## La2MnGa6 (space group Fm-3m), (111) surface, 5.1 Å film
MACE-MPA-0 (machine-learned potential) results
surface energy: 1.0 J/m^2

## face-centered cubic Co(110) slab, t_film = 12.4 Å
DFT (PBE) results
surface energy: 2.5 J/m^2
experimental value: Co (Fm-3m): mean surface energy 1.95 J/m² (solid-vapour, near melting point)

## RhThSi₃(100) slab (space group I4mm), t_film = 6.4 Å
DFT (PBEsol) results
surface energy: 1.5 J/m^2

## Al₅Cu₃Ni₂(110) slab (space group P4/mmm), t_film = 8.3 Å
SevenNet-0 (machine-learned potential) results
surface energy: 1.0 J/m^2

## Hf2Au (space group I4/mmm), (110) surface, 11.3 Å film
DFT (r2SCAN) results
surface energy: 2.1 J/m^2

## SnGeO4 (space group Cmmm), (010) surface, 13.1 Å film
PBE+D3 results
remark: doubtful: it includes the strain energy of another functional's geometry
surface energy: 1.2 J/m^2

## ordered Mg₀.₅Cd₀.₅Te(112̄0) slab (space group R3m), t_film = 11.4 Å
SCAN results
remark: doubtful: it includes the strain energy of another functional's geometry
surface energy: 0.3 J/m^2

## ordered Ta₀.₅Nb₀.₅N(100) slab (space group Imm2), t_film = 5.8 Å
DFT (r2SCAN) results
remark: doubtful: it includes the strain energy of another functional's geometry
surface energy: 3.3 J/m^2

## L12 Cu₃Al(111) slab (space group Pm3̄m), t_film = 8.5 Å
EAM (force field) results
surface energy: 1.4 J/m^2

## beta1-ZnPd(101) slab, t_film = 8.9 Å
DFT (LDA) results
remark: doubtful: it includes the strain energy of another functional's geometry
surface energy: 1.6 J/m^2

## B2 AlRu(110) slab, t_film = 12.6 Å
DFT (PBE) results
remark: doubtful: it includes the strain energy of another functional's geometry
surface energy: 2.3 J/m^2

## Co₂Pd(101̄0) slab (space group P6₃/mmc), t_film = 3.6 Å
MEAM (force field) results
surface energy: 2.2 J/m^2

## Ni3IrGe2Si2 (space group I4mm), (100) surface, 9.3 Å film
CHGNet 0.3.0 (machine-learned potential) results
surface energy: 0.5 J/m^2

## AlGaNAs(112̄0) slab (space group P3m1), t_film = 7.0 Å
PET-MAD-S 1.6 (machine-learned potential) results
surface energy: 0.1 J/m^2

## Zn₂CdMgO₄(010) slab (space group Amm2), t_film = 11.8 Å
DFT (PBEsol) results
surface energy: 2.4 J/m^2

## AlIn₄P₄Sb(100) slab (space group I4̄), t_film = 18.7 Å
DFT (PBEsol) results
surface energy: 0.8 J/m^2